Simulation summary

formula & space group & case & method & remark & result \\
\hline
CH3CCH adsorbed on the W (110) facet & - & - & detailed balance with unit sticking on r²SCAN+rVV10//rev-vdW-DF2 & the same calculation in rev-vdW-DF2 missed its lab check on binding energies & desorption rate constant at 200 °C, log10(k/s⁻¹) -34.0; desorption rate constant at 300 °C, log10(k/s⁻¹) -25.0; desorption rate constant at 400 °C, log10(k/s⁻¹) -18.7 \\
Ru(0001), with a quarter layer of O in hcp hollows (2×2) & - & C atom (bonded to H and 2 C, and to O of the surface) of intact adsorbed benzaldehyde, coverage 0.99 per nm² & RPBE ΔSCF on r²SCAN+rVV10 geometries & not checked against measurements; a bond of the surface opens & core-level C 1s binding-energy shift (relative to C bonded to H and 2 C in gaseous benzaldehyde, 1.39 and 1.39 Å from its heavy neighbours, after adding the adsorbate-free surface's work function) 0.15 eV \\
the gas-phase reaction MoCl5 + H2O → MoCl4(OH) + HCl & - & - & CCSD(T)//PBE0-D3(BJ) & not checked against measurements; the barrier from the reactants' complex may be much higher & one-step enthalpic barrier at 298 K, measured from the isolated reactants 18.8 kJ/mol \\
OH-terminated amorphous Al2O3 (7.2 OH nm⁻²) & - & inhibitor layer of butylphosphonic acid (bound by BuPO3H2 + OH* → PC4H10O3* + H2O), 1.11 nm² cell & HSE06-D3(BJ)//r²SCAN+rVV10 & r2SCAN+rVV10 missed its lab check on layers' densities and losses; one patch of a glass that a learned potential made; the slab has a lower form & areal density at saturation (limit: no sites left, or further molecules bound more than 1.2 eV less strongly than the first) 5.4 molecules per nm² \\
gas-phase reaction [Zn(OH)2]2 → 2 Zn(OH)2 & - & - & ωB97M(2)//PBE0-D3(BJ) & not checked against measurements & Δ_dissH(298 K) 150.1 kJ/mol \\
substitutional B on the Si site at the Si-terminated CoSi2(111)/Ru(0001) coincidence interface & - & one solute atom per 0.86 nm², matched at 7:13 surface cells, rotated by 5.2°, Ru strained by 2% and 2% & PBEsol & not checked against measurements; an idealized interface, with no sites tried inside the Ru & ΔE_seg for the lowest-energy segregation site, bulk CoSi2 substitutional reference (negative = attractive) -1.07 eV \\
gaseous AuCl(N2) & - & name: chloro(dinitrogen)gold & PBE0-D3(BJ)//ωB97X-D3(BJ) & not checked against measurements & vertical ionization energy 10.09 eV; adiabatic IP 10.09 eV; vertical electron affinity (VEA) 0.31 eV; adiabatic electron affinity for forming the anion as weakly bound fragments 0.90 eV; VDE of the anionic complex of weakly interacting fragments 2.39 eV \\
N_O in amorphous In-Ga-Zn-O (In:Ga:Zn = 1:1:2) & - & mean over sites & r2SCAN & a learned potential made the glass; not checked against measurements, and a related check on crystals missed; a single hole may be bound too weakly & effective electron correlation energy (U) 0.36 eV \\
the reaction Co(CO)3(NO)(g) + HCHO(g) → Co(s) + CO2(g) + 3 CO(g) + H2(g) + 1/2 N2(g) & - & - & ωB97M-V with measured sublimation enthalpies & this method missed its lab check & ΔH_298K for the reaction -3.33 eV \\
4H-carborundum & P63mc & fluorine–vacancy defect pair (F_C–V_Si), 4H polytype, charge +1, spin 1, on the hexagonal site of Si and the quasi-cubic site of C, about Cs symmetry, nucleus: C with 4 Si at 1.88 to 1.90 Å, 2.98 Å from the atom with the most spin, mean of 4 alike & PBEsol on HSE06 geometries & - & isotropic ¹³C hyperfine coupling constant 6.09 MHz; anisotropic ¹³C HFC A_aniso (A∥ = A_iso + 2A_aniso) 1.74 MHz; Voronoi atomic spin population ρ 0.033 electrons \\
gaseous AlCl2(NHMe) & - & - & PBE0-D3(BJ) & - & molecular dipole 2.34 D; HOMO energy, E_HOMO -7.31 eV; calculated E_gap (HOMO-LUMO) 6.40 eV; E_ZPE 152.3 kJ/mol; standard entropy S° at 298 K 361 J/(mol K); ω of the strongest IR band (harmonic) 614 1/cm \\
Si0.5Ge0.5(100), with OH on each dimer's Si and H on its Ge, on alternate sides of the row, after replacing 2.4 OH per nm² by F & - & 1.23 nm² cell & r²SCAN+rVV10 & from a provisional projection; one random arrangement of the alloy & ⟨ICOHP⟩ of F–Si bonds, added F bound to 1 Si -8.03 eV; ICOBI bond index of the F–Si bonds, averaged over added F with Si coordination number 1 0.66 \\
aqueous cleavage of the Si-N bond of Si(OSi(OH)3)(OH)2-NHSiH3 (a cluster model of nitride with silica on it) by HF with H3O⁺ & - & 3 further explicit waters, etchant at 1 mol/L, its parts already together, associative path & r²SCAN-D4/SMD//B3LYP-D4 & this method missed its lab check & Gibbs free energy of the reactant complex relative to the separated reactants at 25 °C 10.9 kJ/mol; ΔG of TS1 for Si-F bond formation at 25 °C with respect to the separate reactants 22.8 kJ/mol; ΔG of the adduct intermediate with respect to the separate reactants at 25 °C -21.4 kJ/mol; relative free energy of TS2 at 25 °C (Si-N cleavage, separated reactants taken as zero) -6.1 kJ/mol; G(product complex) − G(separated reactants) at 25 °C -73.5 kJ/mol \\
Hf0.5Zr0.5O2 (polar orthorhombic Pca2₁) doped with Ca on 6.25% of the cation sublattice and charge-balanced by vacancies on 3.12% of O sites & - & (001) film at 0% biaxial strain, one quasi-random Hf15Zr15Ca2O62 cell & r2SCAN & not checked against measurements & mean strain-clamped static permittivity, electronic plus ionic 23.4; ε_⊥ (static, normal to the film plane, fixed strain) 25.7; one third of the trace of the optical dielectric tensor 4.73; low-frequency dielectric constant along [100], the long axis, at constant strain 20.5; ε_22^S (static) 24.1; κ along the polar axis c (static, fixed strain) 25.7 \\
amorphous In-Ga-Zn oxide (In:Ga:Zn = 5:1:3) & - & Zn atom (bonded to 5 O at 1.99 to 2.14 Å), defect-free, quenched sample 3 & r2SCAN & such values missed their lab check; a learned potential made the glass & ⁶⁷Zn NMR quadrupolar coupling parameter C_Q 16.8 MHz; EFG tensor asymmetry 0.36 \\
clean (111) facet of Pt & - & reaction aniline → C6H6N* + H* (by C-H scission), 1.07 nm² cell & r²SCAN+rVV10 & not checked against measurements; its electronic state is in doubt & annealed-surface reaction energy, separated reactants to adsorbed products -1.84 eV \\
antipolar o-ZrO2 (Pbca) with 3.12% Ca cation substitution compensated by 1.56% vacancies on the O sublattice & - & clamped to the polar phase's (111) plane at +3% biaxial strain, in its own lowest orientation, one quasi-random Zr31CaO63 cell & r2SCAN & not checked against measurements & shortest pseudocubic lattice parameter 5.135 Å; intermediate edge length of the pseudocubic cell 5.170 Å; longest pseudocubic axis 5.346 Å \\
α-quartz SiO2 & P3221 & interstitial Cu, in its lowest form at each charge & HSE06 & not checked against measurements & minimum principal component of the elastic dipole tensor, charge state +1, Fermi level at the valence band maximum (positive for expansion) 0.8 eV; median eigenvalue of P_ij for q = +1 and E_F = E_v (positive = lattice expansion) 1.1 eV; maximum eigenvalue of the elastic dipole tensor P_ij for q = +1 and E_F = E_VBM (positive = expansive) 3.9 eV \\
low-density amorphous structure of InGaZnO4 at 5.24 grams per cubic centimetre & - & In atom (bonded to 6 O at 2.11 to 2.40 Å), defect-free, quenched sample 1 & LAK on r²SCAN geometries & such values missed their lab check, which had only other elements; a learned potential made the glass; the sign means little, as η is near 1 & QCC C_Q for In-115 -106 MHz \\
3C-SiC (F-43m) with Bi on 0.926% of the Si sites (4.5×10²⁰ cm⁻³) & - & periodic array of neutral dopants, at the undoped r2SCAN lattice, no spin-orbit coupling & r2SCAN & the same calculation in HSE06 missed its lab check & calculated change in the gap between the host-like VBM and CBM on doping 0.004 eV \\
polar orthorhombic (Pca21) HfO2 with La on 6.25% of the cation sites, Ce on 3.12% of the cation sites and compensating vacancies on 1.56% of the O sites & - & stress-free, one quasi-random Hf29La2CeO63 cell, uniform polarization reversal with oxygen crossing the cation planes, through Pbcm & HSE06 on r²SCAN+rVV10 geometries & not checked against measurements & ferroelectric switching energy barrier 174.8 meV per formula unit \\
2-atom Ir cluster on the Cu(111) surface & - & unreacted with the surface & r²SCAN+rVV10 & this method missed its lab check & energy of the heaped or upright form less the flat-lying form 2.29 eV \\
dissociation of adsorbed N2H4 into 2 adsorbed NH2 on Rh(111) with 7.9 preadsorbed NH per nm² & - & 1.01 nm² cell & r²SCAN+rVV10//rev-vdW-DF2 & the same calculation in rev-vdW-DF2 missed its lab check on clean surfaces' barriers; the layer rearranges into a higher form than its reference, and a lower one may exist; the barrier may be too high, as the path starts above the reactants' lowest state; the slab's lower magnetic state isn't used & reaction barrier measured from the adsorbed reactant 0.84 eV; transition-state energy relative to the separately adsorbed products 1.30 eV \\
one adsorbed Co atom on an Mo(100) substrate & - & - & PBEsol & the same calculation in r2SCAN+rVV10 missed its lab check on barriers; functionals disagree on its spin & ΔE_hop, easy direction 1.056 eV; second-lowest directional hopping barrier for surface diffusion 1.334 eV; exchange diffusion barrier with a surface atom 1.058 eV \\
zinc-blende boron monophosphide & - & interstitial cobalt & HSE06 & a lower state may be missing; this method missed its lab check on levels & no-phonon line energy for hole trapping by the defect in charge state 0 1.16 eV; relaxation energy E_rel (hole capture, initial charge 0) 0.08 eV; PL peak position for radiative hole capture by the 0 charge state 1.09 eV; emission FWHM at room temperature for hole capture in charge state 0 0.15 eV \\
one molybdenum atom on an unsupported 1T-phase PtS2 monolayer with one sulfur vacancy on the upper side & - & where it lands from above, in a periodic sheet of 47 atoms & HSE06+rVV10 on r²SCAN+rVV10 geometries & - & HOMO energy referenced to vacuum at the atom-bearing face -6.60 eV; LUMO energy relative to the vacuum level on the atom's side -5.00 eV \\
Al3Nb & I4/mmm & randomly placed Al vacancies, D022 structure, 3.1 per 100 lattice sites, or 4% of the Al sites & PBEsol & - & g(E_F), electronic density of states per atom at the Fermi level 0.40 states/(eV atom) \\
C & Fd-3m & interstitial Li, charge +1, no free-carrier scattering, 1e20 defects/cm³ & r²SCAN + T-matrix and Boltzmann transport & this method missed its lab check on dopants that give free carriers & lattice thermal conductivity at room temperature with defect scattering from force-constant changes only (defect mass neglected) 1490 W m⁻¹ K⁻¹ \\
F-terminated Si(110) (one F per surface Si atom) & - & etch step (*Si)SiF3 → *SiF + SiF2(g) (SiF2 leaving; once the site has reacted with 2 F2), 1.25 nm² cell & HSE06-D3(BJ)//r²SCAN+rVV10 with a CCSD(T) cluster correction & r2SCAN+rVV10 missed its lab check on desorption; may include the relief of strain in an etched pit & rxn energy (to sep. products) 1.02 eV; E_des of the gaseous product 0.17 eV \\
clean (10-10)-oriented AlN surface & - & Si atom (bonded to 4 F) of intact adsorbed SiF4, coverage 1.08 per nm² & r²SCAN ΔSCF on r²SCAN+rVV10 geometries & its lab check passed, but had no case like this; at best metastable, as a reacted form is lower; less sure, as electrons probably drifted into a level that the hole pulls down & Si 2p3/2 core-electron binding energy (CEBE) from the adsorbate-free substrate's vacuum level on a scale anchored to one measured line 111.67 eV \\
ScOsGe (scandium osmium germanide) & P-62m & r2SCAN structure & r²SCAN + Boltzmann transport with a constant mean free path & this method missed its lab check; may not be converged; the bands' parts of the mean Hall coefficient nearly cancel, so unequal scattering could change even its sign; so anisotropic that a polycrystal's value can lie far from the mean; numerically unsure, as it hardly conducts in one direction & effective carrier density derived from the magnitude of the averaged Hall coefficient at 295 K 1.20 ×10²² cm⁻³ \\
the aqueous cleavage of the B-O bond of B(OH)2-OSi(OH)3 (a cluster model of borosilicate glass) by HF with HCl & - & 3 further explicit waters, etchant at 1 mol/L, its parts already together, associative path & ωB97M-V/SMD//B3LYP-D4 & this method missed its lab check & Gibbs free energy of the reactant complex relative to the separated reactants at 25 °C 23.8 kJ/mol; Gibbs free energy of the first transition state (B-F bond formation and H transfer) relative to the separated reactants at 25 °C 35.6 kJ/mol; Gibbs free energy at 25 °C of adduct intermediate Int1 referenced to the infinitely separated reactants 24.2 kJ/mol; G_rel of intermediate 2 (adduct, 25 °C, reference: reactants at infinite separation) 22.4 kJ/mol; ΔG‡ for B-O bond cleavage via TS3 measured from the separated reactants at 25 °C 26.9 kJ/mol; G(product complex) − G(separated reactants) at 25 °C 10.5 kJ/mol \\